Simulation summary

| formula | space group | case | theory | result |
|---|---|---|---|---|
| zinc-blende CdTe | #216 | In–P defect pair (In<sub>Cd</sub>–P<sub>Te</sub>), charge 0, atom: Cd with 1 P at 2.55 Å and 3 Te at 2.88 to 2.89 Å, 2.6 Å from the defect | DFT (r2SCAN) | ground-state partial charge on cadmium from Bader analysis 0.61 e; Δq<sub>Bader</sub>(Cd) relative to the pristine bulk 0.01 e |
| ZrB2 | P6/mmm | Cd migration by the interstitial mechanism | DFT (r2SCAN) | Bader charge on Cd at the saddle point -0.30 e; Cd magnetic moment at the saddle point 0 μB; defect relaxation volume in the saddle-point configuration 29.2 Å3; shortest Cd–B separation in the transition-state geometry 1.91 angstrom; shortest Cd–Zr separation in the transition-state geometry 2.37 angstrom |
| HfN | Fm-3m | Cd on N's site | DFT (r2SCAN) | Cd Bader charge -1.48 e; Cd magnetic moment 0 μB; defect relaxation volume 19.1 Å3; shortest Cd-Hf interatomic distance 2.50 angstrom |
| cubic InP | #216 | Cd–vacancy defect pair (Cd<sub>In</sub>–V<sub>P</sub>), charge +2, atom: Cd with 3 P at 2.48 Å, part of the defect | DFT (r2SCAN) | ground-state partial charge on cadmium from Bader analysis 0.55 e |
| Nb4N3 | I4/mmm | interstitial Cd | DFT (r2SCAN) | Cd Bader charge -0.63 e; Cd magnetic moment 0 μB; defect relaxation volume 18.2 Å3; shortest Cd-Nb interatomic distance 2.47 angstrom; shortest Cd-N interatomic distance 3.09 angstrom |